Relaxed structures from a DFT study of these cases:
- a Si vacancy with added 2 H near the interface of Si4O5N2 on Si(001)
- a Si vacancy near the interface of Si4O5N2 on Si(001)

They can include metastable forms and reference structures, such as a clean host or a free molecule. Learned potentials proposed many of the starting structures, and made any amorphous part.

A periodic cell (H8N22O54Si153), relaxed in r2SCAN:
237
Lattice="11.5491 0 0 0 11.5491 0 -0.5436 -0.5228 28.8671" pbc="T T T"
O 10.906 7.301 0.162
O 0.39 11.342 0.292
O 3.301 11.317 0.32
Si 10.295 11.417 0.49
Si 2.193 3.55 0.635
Si 9.293 3.847 0.583
O 5.15 6.018 0.587
Si 4.569 7.528 0.648
Si 4.943 11.247 0.624
Si 5.201 3.282 0.82
Si 9.46 7.444 1.001
Si 2.267 7.579 1.007
Si 1.84 11.342 1.113
Si 9.555 1.783 1.809
O 5.549 8.064 1.834
Si 5.466 5.231 2.034
Si 1.781 5.514 2.007
Si 9.541 9.576 1.954
Si 5.481 1.453 2.128
Si 1.829 1.82 2.219
Si 9.359 5.518 2.236
Si 5.527 9.655 2.285
Si 1.81 9.413 2.371
Si 7.577 1.71 3.262
Si 11.348 1.847 3.407
Si 11.394 5.546 3.419
Si 7.375 5.598 3.424
Si 7.608 9.643 3.388
Si 3.636 5.546 3.494
Si 11.329 9.443 3.506
Si 3.688 1.713 3.621
Si 3.679 9.552 3.734
Si 7.487 3.638 4.733
Si 7.487 7.601 4.706
Si 7.574 -0.079 4.817
Si 11.347 7.484 4.803
Si 11.354 11.433 4.779
Si 3.689 3.674 4.907
Si 11.37 3.692 4.853
Si 3.687 7.496 4.865
Si 3.633 11.434 5.044
Si 9.4 7.513 6.13
Si 1.737 3.668 6.231
Si 5.631 3.656 6.212
Si 9.407 3.686 6.159
Si 1.726 7.516 6.179
Si 5.627 7.537 6.179
Si 1.66 11.417 6.249
Si 5.647 11.408 6.218
Si 9.468 11.425 6.192
Si 9.41 5.614 7.54
Si 1.701 9.454 7.529
Si 5.606 9.458 7.547
Si 9.438 9.454 7.506
Si 5.613 1.75 7.588
Si 1.715 1.764 7.605
Si 9.445 1.778 7.565
Si 1.736 5.612 7.574
Si 5.639 5.609 7.551
Si 3.668 1.733 8.919
Si 7.524 1.744 8.934
Si 3.688 5.616 8.914
Si 7.524 5.611 8.95
Si 11.347 5.616 8.924
Si 3.64 9.469 8.867
Si 7.529 9.45 8.902
Si 11.352 9.458 8.9
Si 11.357 1.759 8.951
Si -0.181 -0.184 10.3
Si -0.184 3.675 10.286
Si 3.675 3.658 10.258
Si 7.512 3.663 10.276
Si -0.181 7.566 10.28
Si 3.65 7.574 10.26
Si 7.524 7.553 10.297
Si 3.649 11.355 10.276
Si 7.523 11.359 10.287
Si 5.573 -0.195 11.627
Si 1.759 3.647 11.63
Si 9.433 3.626 11.612
Si 5.585 3.674 11.631
Si 5.566 7.629 11.626
Si 9.461 7.576 11.645
Si 1.754 -0.212 11.681
Si 9.443 -0.203 11.655
Si 1.741 7.539 11.667
Si 9.498 5.577 12.86
Si 5.506 5.668 12.886
Si 1.738 1.729 13.03
Si 5.584 1.717 12.977
Si 9.42 1.713 13.009
Si 1.723 5.562 12.976
Si 1.775 9.438 13.104
Si 5.622 9.518 13.102
Si 9.466 9.475 13.083
Si 7.517 5.762 14.031
Si -0.21 5.478 14.309
Si -0.211 1.632 14.38
Si 7.481 1.7 14.368
Si 3.692 1.769 14.375
Si 3.634 5.67 14.352
Si -0.166 9.289 14.448
Si 3.72 9.464 14.51
Si 7.563 9.602 14.509
Si 7.333 3.838 15.265
Si 7.607 7.526 15.582
Si 11.202 3.534 15.75
Si 3.696 3.733 15.715
Si 0.058 7.3 15.687
Si 3.734 -0.095 15.823
Si -0.199 11.257 15.792
Si 3.875 7.505 15.856
Si 7.625 -0.026 16.05
Si 9.05 3.852 16.748
Si 9.578 7.082 16.733
Si 5.667 4.449 16.813
H 2.762 7.446 16.825
Si 1.712 3.399 16.938
Si 5.87 6.803 16.927
H 1.714 1.714 16.977
Si 1.724 0.063 17.053
Si 5.587 -0.023 17.313
N 9.285 5.418 17.389
Si 9.688 -0.035 17.476
H 0.928 7.853 17.555
O 8.315 2.749 17.786
O 1.054 8.597 18.195
O 5.35 10.131 18.203
N 5.661 1.363 18.436
O 6.069 3.965 18.363
N 9.733 7.63 18.41
O 10.273 1.131 18.522
O 1.967 3.662 18.522
O 6.293 6.99 18.505
O 9.461 10.255 18.47
Si 6.919 2.603 18.619
Si 9.664 6.003 18.925
O 11.09 5.42 19.435
Si 9.389 8.944 19.416
Si 1.844 0.027 19.452
O 3.343 8.73 19.514
Si 4.401 9.963 19.536
N 3.566 -0.053 19.607
Si 1.713 8.556 19.657
Si 4.556 1.354 19.803
Si 7.137 7.074 19.887
Si 10.847 1.373 20.04
N 1.033 1.55 19.984
N 7.803 8.675 20.028
O 7.421 2.322 20.12
Si 1.93 3.078 20.058
N 8.466 5.916 20.122
N 1.22 10.149 20.238
O 1.302 7.167 20.496
N 3.491 2.559 20.585
Si 0.427 5.76 20.749
O 7.542 -0.295 20.821
O 10.385 9.085 20.751
O 5.389 9.707 20.792
O 10.547 0.073 20.943
O 10.138 2.57 20.879
O 1.359 4.38 20.926
H 6.134 6.854 20.93
Si 6.995 9.749 21.069
Si -0.155 10.284 21.247
Si 7.058 1.196 21.251
N 5.375 1.189 21.357
Si 9.019 5.668 21.724
N 10.763 5.914 22.005
H 2.903 0.551 22.089
Si 3.888 1.637 22.088
Si 9.264 2.699 22.268
O 8.641 4.185 22.254
O 8.012 1.672 22.464
O 8.104 6.723 22.547
O 7.283 9.286 22.609
O 0.401 10.449 22.768
Si 7.221 7.827 23.317
O 5.637 7.425 23.368
O 10.208 2.435 23.546
O 3.953 2.064 23.659
H 1.287 4.774 23.721
Si 10.972 6.19 23.702
O 10.815 7.774 24.064
Si 0.98 10.934 24.227
H 7.074 4.402 24.316
N 0.864 5.482 24.306
O 3.223 8.101 24.34
O 2.505 -0.045 24.365
O 9.656 5.564 24.442
Si 4.702 7.515 24.688
O 0.078 0.61 24.757
Si 3.577 1.05 24.922
N 7.837 7.76 24.916
Si 10.464 1.701 24.963
N 7.114 4.963 25.156
N 0.879 9.507 25.157
Si 8.39 6.098 25.308
Si 10.904 8.775 25.344
O 4.905 0.271 25.424
O 4.597 6.028 25.368
O 9.788 9.938 25.42
O 9.172 0.939 25.578
Si 2.198 8.518 25.551
N 5.378 8.618 25.823
O 10.905 2.849 25.995
Si 1.35 5.565 25.965
Si 7.058 8.835 26.034
N 7.265 10.557 26.02
O 3.026 1.963 26.137
Si 5.736 5.148 26.157
O 1.81 7.093 26.221
Si 8.89 11.032 26.231
O 2.48 4.484 26.39
Si 5.926 -0.08 26.655
O 10.867 7.932 26.719
O 2.967 9.394 26.659
N 5.101 3.677 26.786
N 8.871 6.159 26.936
Si 3.404 3.299 27.011
N 0.01 5.28 27.013
Si 4.458 9.101 27.176
O 6.485 1.299 27.298
Si -0.404 3.649 27.367
O 6.293 6.035 27.409
Si 10.456 6.527 27.424
O 7.456 8.383 27.55
O 9.225 11.032 27.823
Si 6.086 2.758 27.92
Si 7.626 6.795 27.942
N 5.104 10.537 27.886
O 0.735 2.834 28.164
O 4.372 7.883 28.217
O 7.457 3.438 28.447
O 9.928 3.651 28.399
H 1.205 7.308 28.521
N 3.195 2.989 28.725

A periodic cell (H8N22O54Si153), relaxed in r2SCAN:
237
Lattice="11.5491 0 0 0 11.5491 0 -0.5436 -0.5228 28.8671" pbc="T T T"
O 10.913 7.297 0.158
O 0.397 11.342 0.293
O 3.307 11.317 0.322
Si 10.303 11.415 0.492
Si 2.199 3.552 0.64
Si 9.3 3.844 0.577
O 5.158 6.02 0.588
Si 4.576 7.529 0.649
Si 4.95 11.248 0.625
Si 5.205 3.282 0.82
Si 9.468 7.443 1
Si 2.275 7.579 1.008
Si 1.847 11.343 1.115
Si 9.562 1.783 1.808
O 5.557 8.066 1.835
Si 5.474 5.231 2.035
Si 1.79 5.516 2.01
Si 9.55 9.575 1.954
Si 5.488 1.454 2.13
Si 1.837 1.82 2.222
Si 9.372 5.514 2.232
Si 5.535 9.656 2.286
Si 1.818 9.413 2.372
Si 7.585 1.71 3.262
Si 11.355 1.847 3.407
Si 11.403 5.547 3.42
Si 7.387 5.597 3.421
Si 7.617 9.643 3.389
Si 3.645 5.547 3.496
Si 11.337 9.443 3.507
Si 3.696 1.714 3.623
Si 3.687 9.553 3.734
Si 7.497 3.638 4.734
Si 7.497 7.6 4.706
Si 7.583 -0.078 4.819
Si 11.356 7.485 4.805
Si 11.362 11.434 4.78
Si 3.697 3.675 4.908
Si 11.379 3.692 4.854
Si 3.695 7.498 4.866
Si 3.64 11.435 5.045
Si 9.409 7.514 6.131
Si 1.746 3.669 6.232
Si 5.641 3.658 6.211
Si 9.417 3.687 6.16
Si 1.734 7.517 6.181
Si 5.636 7.538 6.179
Si 5.655 11.408 6.218
Si 9.478 11.427 6.194
Si 1.667 11.418 6.251
Si 9.419 5.614 7.541
Si 1.71 9.455 7.532
Si 5.614 9.46 7.547
Si 9.447 9.455 7.507
Si 1.725 1.766 7.608
Si 5.622 1.751 7.586
Si 9.459 1.781 7.568
Si 1.745 5.613 7.576
Si 5.646 5.611 7.55
Si 3.679 1.738 8.919
Si 7.534 1.745 8.931
Si 3.696 5.618 8.916
Si 7.531 5.613 8.948
Si 11.356 5.616 8.927
Si 3.648 9.471 8.87
Si 7.537 9.452 8.902
Si 11.36 9.461 8.902
Si 11.37 1.763 8.959
Si -0.163 -0.185 10.307
Si 7.532 -0.186 10.284
Si -0.17 3.68 10.296
Si 3.684 3.661 10.261
Si 7.508 3.663 10.271
Si -0.17 7.567 10.281
Si 3.66 7.576 10.263
Si 7.522 7.554 10.295
Si 3.667 11.361 10.274
Si 5.589 -0.193 11.629
Si 9.429 3.617 11.599
Si 1.775 3.655 11.643
Si 5.589 3.685 11.64
Si 5.572 7.629 11.635
Si 9.464 7.577 11.634
Si 1.777 -0.209 11.685
Si 9.453 -0.195 11.654
Si 1.749 7.539 11.67
Si 9.454 5.573 12.838
Si 5.472 5.674 12.906
Si 1.756 1.731 13.037
Si 5.591 1.72 12.974
Si 9.419 1.718 13.018
Si 1.762 5.572 12.996
Si 1.845 9.438 13.103
Si 5.619 9.522 13.103
Si 9.454 9.476 13.074
Si 7.492 5.771 14.039
Si -0.232 5.418 14.236
Si -0.203 1.65 14.379
Si 7.479 1.708 14.377
Si 3.709 1.764 14.383
Si 3.638 5.74 14.428
Si -0.136 9.386 14.385
Si 7.56 9.608 14.51
Si 3.76 9.378 14.56
Si 7.313 3.849 15.272
Si -0.176 7.335 15.514
Si 7.537 7.537 15.592
Si 3.699 3.737 15.706
Si -0.197 -0.263 15.805
Si 3.754 -0.127 15.801
Si 11.197 3.538 15.768
Si 3.666 7.498 16.042
Si 7.618 -0.025 16.056
H 1.084 7.056 16.239
Si 9.029 3.854 16.752
Si 5.647 4.47 16.821
Si 9.474 7.087 16.778
Si 1.728 3.384 16.936
Si 5.766 6.834 16.919
Si 1.751 0.054 17.03
H 1.73 1.709 16.964
Si 5.578 -0.032 17.325
N 9.265 5.42 17.403
Si 9.674 -0.038 17.482
H 1.937 8.013 17.493
O 8.301 2.746 17.786
O 1.272 8.419 18.108
O 5.353 10.133 18.234
N 5.647 1.361 18.44
O 6.06 3.971 18.366
N 9.751 7.627 18.425
O 10.257 1.123 18.531
O 1.961 3.648 18.523
O 6.282 6.99 18.49
O 9.466 10.241 18.469
Si 6.902 2.606 18.62
Si 9.668 5.995 18.94
Si 1.835 0.007 19.424
O 11.089 5.402 19.438
Si 9.376 8.939 19.428
N 3.554 -0.065 19.622
Si 1.752 8.521 19.645
O 3.381 8.713 19.612
Si 4.413 9.963 19.573
Si 4.545 1.346 19.808
Si 7.115 7.069 19.875
Si 10.843 1.358 20.045
N 1.028 1.529 19.974
N 7.788 8.672 20.024
O 7.411 2.325 20.121
Si 1.923 3.063 20.058
N 8.458 5.92 20.123
N 1.174 10.108 20.155
O 1.286 7.163 20.509
N 3.483 2.55 20.59
O 7.556 -0.291 20.82
Si 0.426 5.749 20.753
O 10.362 9.072 20.769
O 5.403 9.732 20.831
O 10.553 0.057 20.95
O 10.135 2.556 20.883
O 1.352 4.365 20.927
H 6.122 6.846 20.927
Si 7.009 9.754 21.079
Si -0.151 10.26 21.23
Si 7.054 1.196 21.251
N 5.371 1.182 21.358
Si 9.013 5.667 21.724
N 10.758 5.905 22.003
H 2.9 0.545 22.098
Si 3.884 1.631 22.092
O 8.634 4.182 22.248
Si 9.257 2.697 22.269
O 8.004 1.674 22.467
O 8.103 6.719 22.552
O 7.314 9.289 22.615
O 0.456 10.424 22.733
Si 7.231 7.831 23.321
O 5.644 7.439 23.367
O 10.2 2.444 23.549
O 3.954 2.062 23.662
H 1.281 4.764 23.718
Si 10.97 6.186 23.7
O 10.813 7.77 24.059
Si 0.994 10.921 24.205
H 7.077 4.399 24.317
N 0.865 5.479 24.301
O 3.229 8.102 24.338
O 2.513 -0.053 24.37
O 9.658 5.559 24.444
O 0.074 0.595 24.708
Si 4.709 7.52 24.687
Si 3.583 1.047 24.926
N 7.841 7.759 24.921
Si 10.475 1.694 24.953
N 0.882 9.501 25.146
N 7.117 4.96 25.156
Si 8.392 6.095 25.31
Si 10.907 8.77 25.34
O 4.913 0.271 25.425
O 4.604 6.03 25.364
O 9.792 9.934 25.421
Si 2.201 8.515 25.548
O 9.188 0.937 25.583
N 5.382 8.621 25.825
O 10.943 2.829 25.987
Si 1.353 5.561 25.959
Si 7.063 8.835 26.038
N 7.272 10.557 26.023
O 3.03 1.958 26.141
Si 5.739 5.149 26.156
O 1.814 7.088 26.216
Si 8.898 11.03 26.233
O 2.483 4.48 26.385
Si 5.933 -0.079 26.657
O 10.874 7.926 26.714
O 2.967 9.39 26.658
N 5.104 3.677 26.786
N 8.874 6.156 26.937
Si 3.407 3.298 27.012
N 0.013 5.272 27.008
Si 4.459 9.103 27.177
O 6.491 1.301 27.299
Si -0.395 3.639 27.359
O 6.297 6.036 27.408
Si 10.46 6.521 27.421
O 7.46 8.383 27.554
O 9.232 11.027 27.824
Si 6.088 2.759 27.921
Si 7.63 6.794 27.943
N 5.107 10.539 27.885
O 0.739 2.834 28.172
O 4.377 7.886 28.219
O 9.921 3.633 28.373
O 7.454 3.443 28.454
H 1.213 7.305 28.52
N 3.199 2.992 28.726

A periodic cell (H8N22O54Si153, charge +1, net moment 1 μB), relaxed in r2SCAN:
237
Lattice="11.5491 0 0 0 11.5491 0 -0.5436 -0.5228 28.8671" pbc="T T T"
O 10.915 7.301 0.166
O 0.398 11.342 0.293
O 3.31 11.319 0.321
Si 10.304 11.417 0.489
Si 2.201 3.55 0.637
Si 9.3 3.848 0.581
O 5.16 6.019 0.588
Si 4.577 7.528 0.649
Si 4.951 11.248 0.624
Si 5.21 3.282 0.821
Si 9.468 7.444 1.003
Si 2.275 7.58 1.005
Si 1.849 11.343 1.112
Si 9.562 1.784 1.806
O 5.554 8.064 1.84
Si 5.475 5.232 2.034
Si 1.789 5.516 2.006
Si 9.549 9.578 1.951
Si 5.489 1.453 2.13
Si 1.837 1.82 2.22
Si 9.369 5.517 2.236
Si 5.534 9.656 2.284
Si 1.818 9.413 2.369
Si 7.586 1.711 3.258
Si 11.354 1.849 3.404
Si 11.403 5.549 3.416
Si 7.384 5.601 3.421
Si 7.617 9.645 3.384
Si 3.643 5.549 3.492
Si 11.337 9.445 3.502
Si 3.696 1.715 3.619
Si 3.686 9.555 3.732
Si 7.496 3.64 4.727
Si 7.495 7.604 4.7
Si 7.582 -0.076 4.813
Si 11.378 3.694 4.849
Si 11.355 7.487 4.799
Si 11.362 11.435 4.774
Si 3.696 3.676 4.904
Si 3.694 7.499 4.861
Si 3.639 11.437 5.042
Si 9.408 7.516 6.124
Si 1.744 3.671 6.226
Si 5.641 3.66 6.205
Si 9.414 3.689 6.153
Si 1.733 7.52 6.174
Si 5.635 7.541 6.173
Si 1.665 11.421 6.244
Si 5.656 11.411 6.213
Si 9.476 11.427 6.186
Si 5.646 5.613 7.542
Si 9.417 5.617 7.532
Si 1.707 9.458 7.523
Si 5.613 9.462 7.54
Si 9.445 9.457 7.498
Si 1.722 1.768 7.6
Si 5.623 1.754 7.58
Si 9.455 1.782 7.558
Si 1.743 5.615 7.567
Si 3.677 1.74 8.906
Si 7.535 1.746 8.926
Si 11.364 1.765 8.947
Si 3.696 5.619 8.905
Si 7.53 5.614 8.94
Si 11.353 5.618 8.915
Si 3.646 9.476 8.858
Si 7.536 9.455 8.894
Si 11.357 9.464 8.892
Si 3.685 3.662 10.247
Si 3.658 7.579 10.247
Si -0.173 -0.18 10.294
Si 3.663 -0.185 10.262
Si 7.531 -0.187 10.279
Si -0.177 3.683 10.281
Si 7.516 3.667 10.264
Si -0.177 7.57 10.267
Si 7.524 7.556 10.287
Si 5.583 -0.186 11.618
Si 1.771 3.647 11.62
Si 9.433 3.622 11.6
Si 5.593 3.671 11.621
Si 1.746 7.543 11.649
Si 5.567 7.633 11.621
Si 9.464 7.58 11.631
Si 1.769 -0.193 11.664
Si 9.45 -0.19 11.65
Si 9.467 5.58 12.842
Si 5.504 5.667 12.87
Si 1.75 1.736 13.029
Si 5.593 1.72 12.973
Si 9.42 1.722 13.015
Si 1.747 5.568 12.959
Si 1.814 9.45 13.068
Si 5.63 9.523 13.089
Si 9.445 9.478 13.066
Si 7.5 5.763 14.038
Si -0.215 5.407 14.245
Si -0.203 1.651 14.376
Si 7.481 1.707 14.376
Si 3.703 1.767 14.371
Si 3.642 5.67 14.357
Si -0.144 9.406 14.38
Si 3.729 9.47 14.509
Si 7.557 9.621 14.515
Si 7.321 3.845 15.277
Si -0.17 7.345 15.493
Si 7.546 7.54 15.578
Si 3.694 3.724 15.714
Si -0.197 -0.254 15.812
Si 3.747 -0.094 15.823
Si 11.199 3.53 15.776
Si 3.858 7.506 15.832
Si 7.624 -0.017 16.062
H 1.126 7.101 16.219
Si 9.034 3.852 16.761
Si 5.649 4.439 16.827
Si 9.481 7.082 16.796
H 1.722 1.708 16.983
Si 1.723 3.374 16.951
Si 5.819 6.79 16.962
Si 1.742 0.056 17.054
Si 5.589 -0.028 17.328
N 9.276 5.418 17.411
Si 9.679 -0.036 17.491
H 1.222 7.729 17.618
O 8.307 2.745 17.791
O 1.121 8.504 18.184
O 5.354 10.123 18.212
N 5.658 1.357 18.444
O 6.063 3.959 18.372
N 9.75 7.625 18.431
O 10.268 1.128 18.53
O 1.971 3.653 18.53
O 6.306 6.98 18.514
O 9.47 10.238 18.469
Si 6.913 2.597 18.633
Si 9.678 5.991 18.955
O 11.114 5.42 19.436
Si 9.388 8.943 19.439
Si 1.849 0.015 19.454
O 3.364 8.715 19.543
N 3.568 -0.066 19.613
Si 4.414 9.956 19.553
Si 1.739 8.535 19.681
Si 4.557 1.344 19.817
Si 7.14 7.064 19.91
N 1.036 1.535 19.981
N 7.803 8.667 20.036
Si 10.848 1.364 20.05
O 7.421 2.318 20.129
Si 1.936 3.064 20.069
N 8.474 5.91 20.137
N 1.207 10.125 20.206
O 1.316 7.153 20.515
N 3.495 2.548 20.593
O 7.551 -0.299 20.818
Si 0.437 5.746 20.771
O 10.387 9.074 20.765
O 5.4 9.707 20.807
O 10.552 0.057 20.94
O 10.142 2.562 20.885
O 1.362 4.364 20.934
H 6.128 6.84 20.942
Si 7.006 9.748 21.084
Si 7.063 1.189 21.262
Si -0.146 10.272 21.253
N 5.38 1.178 21.364
Si 9.024 5.662 21.746
N 10.769 5.905 22.012
H 2.909 0.543 22.095
Si 3.894 1.629 22.103
Si 9.27 2.694 22.28
O 8.641 4.177 22.258
O 8.019 1.664 22.471
O 8.106 6.728 22.545
O 7.302 9.288 22.618
O 0.436 10.446 22.756
Si 7.23 7.829 23.331
O 5.645 7.432 23.37
O 10.219 2.436 23.549
O 3.961 2.062 23.667
Si 10.98 6.187 23.714
H 1.247 4.719 23.752
O 10.827 7.77 24.066
Si 0.996 10.931 24.23
H 7.084 4.391 24.326
N 0.873 5.476 24.309
O 3.232 8.103 24.34
O 2.518 -0.048 24.37
O 9.656 5.562 24.437
O 0.087 0.607 24.744
Si 4.71 7.516 24.691
Si 3.587 1.048 24.934
N 7.847 7.758 24.924
Si 10.477 1.699 24.968
N 7.12 4.961 25.159
N 0.887 9.505 25.155
Si 8.396 6.093 25.316
Si 10.912 8.774 25.348
O 4.918 0.272 25.428
O 4.605 6.028 25.368
O 9.797 9.937 25.418
O 9.184 0.938 25.579
Si 2.207 8.518 25.552
N 5.386 8.618 25.826
O 10.924 2.847 25.994
Si 1.359 5.563 25.97
Si 7.067 8.835 26.042
N 7.275 10.556 26.023
O 3.032 1.96 26.144
Si 5.741 5.148 26.16
O 1.816 7.092 26.218
Si 8.9 11.031 26.231
O 2.488 4.482 26.393
Si 5.938 -0.079 26.659
O 10.875 7.931 26.721
O 2.974 9.393 26.661
N 5.108 3.675 26.788
N 8.88 6.155 26.941
Si 3.412 3.299 27.016
N 0.02 5.278 27.018
Si 4.465 9.102 27.178
O 6.497 1.3 27.301
Si -0.394 3.646 27.369
O 6.3 6.037 27.41
Si 10.465 6.526 27.429
O 7.465 8.382 27.557
O 9.236 11.031 27.822
Si 6.095 2.758 27.921
Si 7.633 6.793 27.945
N 5.112 10.538 27.887
O 0.743 2.831 28.168
O 4.382 7.886 28.222
O 9.934 3.646 28.395
O 7.462 3.443 28.451
H 1.213 7.31 28.519
N 3.203 2.99 28.73

A periodic cell (H8N22O54Si153, charge +2), relaxed in r2SCAN:
237
Lattice="11.5491 0 0 0 11.5491 0 -0.5436 -0.5228 28.8671" pbc="T T T"
O 10.916 7.3 0.162
O 3.317 11.329 0.328
O 0.407 11.351 0.3
Si 10.312 11.421 0.488
Si 2.203 3.557 0.642
Si 9.302 3.85 0.575
O 5.164 6.025 0.592
Si 4.587 7.536 0.65
Si 4.959 11.255 0.619
Si 5.209 3.284 0.819
Si 9.471 7.45 0.997
Si 2.286 7.591 1.008
Si 1.857 11.353 1.115
Si 9.571 1.79 1.806
O 5.563 8.072 1.842
Si 5.483 5.236 2.033
Si 1.799 5.527 2.012
Si 9.56 9.583 1.952
Si 5.5 1.459 2.133
Si 1.847 1.829 2.23
Si 9.38 5.523 2.231
Si 5.547 9.664 2.283
Si 1.832 9.423 2.378
Si 7.597 1.721 3.257
Si 11.363 1.859 3.405
Si 7.396 5.607 3.416
Si 11.412 5.559 3.415
Si 7.629 9.656 3.383
Si 3.656 5.558 3.494
Si 11.348 9.457 3.503
Si 3.71 1.725 3.623
Si 3.703 9.569 3.739
Si 7.51 3.651 4.726
Si 7.509 7.614 4.696
Si 7.598 -0.064 4.814
Si 11.39 3.707 4.849
Si 11.368 7.498 4.798
Si 11.376 11.448 4.777
Si 3.711 3.687 4.909
Si 3.711 7.51 4.863
Si 3.66 11.452 5.053
Si 9.421 7.53 6.119
Si 1.681 -0.114 6.247
Si 9.49 -0.108 6.187
Si 1.758 3.684 6.225
Si 5.659 3.674 6.206
Si 9.428 3.703 6.151
Si 1.748 7.533 6.172
Si 5.653 7.555 6.173
Si 5.681 11.429 6.224
Si 5.662 5.627 7.542
Si 9.434 5.632 7.526
Si 1.726 9.47 7.522
Si 5.632 9.475 7.542
Si 9.462 9.47 7.494
Si 1.738 1.785 7.602
Si 5.648 1.778 7.596
Si 9.472 1.798 7.557
Si 1.759 5.63 7.564
Si 3.695 1.758 8.908
Si 7.57 1.773 8.945
Si 11.377 1.782 8.945
Si 3.713 5.634 8.902
Si 7.552 5.632 8.938
Si 11.368 5.636 8.909
Si 3.664 9.491 8.859
Si 7.559 9.471 8.894
Si 11.373 9.482 8.886
Si 3.705 3.681 10.247
Si 3.681 7.591 10.244
Si -0.161 -0.162 10.287
Si 3.677 -0.168 10.26
Si 7.541 -0.172 10.28
Si -0.158 3.704 10.276
Si 7.551 3.707 10.288
Si -0.154 7.587 10.258
Si 7.545 7.57 10.284
Si 5.595 -0.172 11.619
Si 9.465 -0.157 11.648
Si 1.785 3.66 11.612
Si 5.616 3.686 11.621
Si 9.484 3.667 11.635
Si 1.764 7.562 11.642
Si 5.594 7.645 11.617
Si 9.495 7.607 11.628
Si 1.777 -0.171 11.656
Si 1.793 5.585 12.943
Si 9.524 5.646 12.894
Si 5.545 5.679 12.866
Si 5.605 1.735 12.971
Si 9.431 1.75 13.02
Si 1.757 1.755 13.026
Si 1.839 9.469 13.052
Si 5.641 9.534 13.083
Si 9.435 9.499 13.054
Si 7.532 5.782 14.057
Si -0.102 5.428 14.327
Si 3.686 5.66 14.333
Si -0.196 1.68 14.377
Si 7.49 1.723 14.375
Si 3.709 1.777 14.361
Si -0.121 9.471 14.364
Si 3.745 9.48 14.495
Si 7.563 9.639 14.519
Si 7.324 3.857 15.281
Si 11.216 7.426 15.412
Si 7.487 7.561 15.587
Si 3.699 3.725 15.708
Si -0.21 -0.218 15.818
Si 3.746 -0.085 15.804
Si 11.206 3.533 15.817
Si 3.783 7.508 15.822
Si 7.618 -0.001 16.061
H 2.528 7.434 16.624
Si 9.023 3.857 16.775
Si 5.644 4.439 16.83
Si 9.413 7.088 16.811
Si 1.745 0.063 17.039
H 1.74 1.707 16.986
Si 1.737 3.376 16.966
Si 5.762 6.794 16.97
Si 5.577 -0.02 17.313
N 9.262 5.433 17.419
Si 9.656 -0.037 17.498
O 8.297 2.75 17.8
H 0.06 7.986 18.222
O 1.016 8.207 18.172
O 5.339 10.115 18.167
N 5.641 1.35 18.441
O 6.056 3.956 18.372
N 9.811 7.635 18.438
O 10.248 1.118 18.535
O 1.984 3.638 18.542
O 6.271 6.961 18.518
O 9.451 10.222 18.461
Si 6.897 2.589 18.638
Si 9.693 5.983 18.967
Si 1.831 -0.014 19.44
O 11.125 5.412 19.44
O 3.291 8.709 19.365
Si 9.356 8.944 19.456
Si 4.373 9.925 19.487
N 3.55 -0.09 19.592
Si 1.688 8.47 19.632
Si 4.541 1.316 19.819
Si 7.115 7.029 19.911
N 1.026 1.508 19.971
N 7.772 8.639 20.013
Si 10.838 1.346 20.056
O 7.405 2.295 20.129
Si 1.93 3.038 20.079
N 8.475 5.905 20.127
N 1.176 10.082 20.158
N 3.486 2.519 20.597
O 1.311 7.136 20.569
O 5.346 9.633 20.745
O 7.504 -0.335 20.786
Si 0.437 5.723 20.792
O 10.362 9.058 20.768
O 10.543 0.032 20.936
O 10.135 2.544 20.887
O 1.349 4.332 20.944
H 6.112 6.792 20.945
Si 6.948 9.715 21.055
Si -0.148 10.249 21.245
Si 7.047 1.157 21.256
N 5.364 1.142 21.363
Si 9.011 5.645 21.75
N 10.754 5.881 22.015
H 2.9 0.517 22.097
Si 3.884 1.603 22.108
O 8.611 4.156 22.239
Si 9.251 2.676 22.277
O 8.017 1.623 22.456
O 8.088 6.718 22.53
O 7.248 9.264 22.587
O 0.462 10.427 22.733
Si 7.206 7.813 23.323
O 5.627 7.404 23.37
O 10.195 2.443 23.554
O 3.952 2.05 23.665
Si 10.97 6.176 23.717
H 1.204 4.678 23.772
O 10.819 7.76 24.064
Si 0.997 10.92 24.217
H 7.068 4.388 24.331
N 0.864 5.467 24.307
O 3.224 8.102 24.34
O 2.517 -0.058 24.375
O 9.637 5.553 24.426
O 0.076 0.598 24.703
Si 4.698 7.51 24.695
Si 3.583 1.041 24.939
N 7.837 7.757 24.911
Si 10.478 1.694 24.962
N 0.88 9.5 25.149
N 7.106 4.963 25.161
Si 8.385 6.091 25.313
Si 10.907 8.768 25.344
O 4.919 0.272 25.427
O 4.59 6.029 25.384
O 9.792 9.932 25.413
O 9.192 0.937 25.589
Si 2.2 8.515 25.552
N 5.381 8.621 25.819
O 10.953 2.834 25.986
Si 1.355 5.559 25.967
Si 7.062 8.837 26.033
N 7.276 10.557 26.02
O 3.029 1.954 26.149
Si 5.732 5.15 26.166
O 1.808 7.088 26.215
Si 8.901 11.027 26.232
O 2.48 4.475 26.393
Si 5.942 -0.076 26.657
O 10.873 7.928 26.719
O 2.966 9.389 26.664
N 5.103 3.674 26.791
N 8.876 6.157 26.936
Si 3.408 3.296 27.015
N 0.015 5.273 27.016
Si 4.462 9.106 27.174
O 6.502 1.302 27.301
Si -0.393 3.64 27.363
O 6.297 6.037 27.415
Si 10.462 6.523 27.424
O 7.463 8.384 27.548
O 9.24 11.023 27.824
Si 6.092 2.758 27.92
Si 7.63 6.797 27.941
N 5.112 10.542 27.884
O 0.735 2.833 28.184
O 4.389 7.895 28.224
O 9.918 3.633 28.369
O 7.449 3.45 28.466
H 1.215 7.323 28.526
N 3.201 2.992 28.733
